Mo(N(CH3)2)2 adsorbed on Mo/N-terminated β-Mo2N(001) was studied in rev-vdW-DF2, where its shortest Mo(adsorbate)–Mo(surface) bond length equals 2.28 Å, its d$_{min}$(N–Mo), adsorbate N to surface Mo equals 2.21 Å, its Mo-N bond length of the adsorbed species equals 2.13 Å and its longest C-N bond length in the adsorbate equals 1.48 Å.
atomic Mo adsorbed on Mo(321) precovered with 7.2 C per nm² (1.11 nm² cell) was studied in rev-vdW-DF2 (remark: the surface itself rearranges), where its shortest Mo(adsorbate)–Mo(surface) bond length equals 2.60 Å.
Mo adatom on Si-terminated Mo$_{3}$Si(110) was studied in rev-vdW-DF2, where its shortest Mo(adsorbate)–Mo(surface) bond length equals 2.37 Å and its d$_{min}$(Mo–Si), adsorbate Mo to surface Si equals 2.54 Å.